With PBEsol, we obtain for ZrCd2 (space group No. 227) a lowest q = 0 optical phonon frequency ν_opt (minus sign if imaginary) of 10.55 cm^-1.

Calculations on Bi2Se (space group No. 164) (+1% biaxial strain in the (10-10) plane) with PBE yield a mean atomic volume of 32.1 A^3/atom.